Computed values

Ba4GeS5 [I4] | vdW-DF-cx | electron effective mass: 0.46 m_0
chalcopyrite lithium thioindate [I-42d] | PBEsol | electron effective mass: 0.29 m_0